Task: estimate the LDA result for Mn2Fe2N (No. 65) (-1.5% axial strain in the [001] direction).
Answer: D(E) averaged from about 0.2 eV below to about 0.2 eV above E_F 1.069 states/eV per atom, spin polarisation near the Fermi level -0.33 % and largest on-site spin moment 2.167 μ_B

Q: What does PBEsol give for Hf2SiN4 (Cc)?
A: The hole effective mass m_h* harmonically averaged over directions is 2.358 m_0.

Task: estimate the PBE result for SrCaNb2O6 (No. 123).
Answer: lowest optical phonon frequency at Γ (imaginary shown as negative) -147.2 1/cm

Q: What does PBE give for K3CoGe4 (Pmmn)?
A: The largest on-site spin moment is 0.600 μ_B.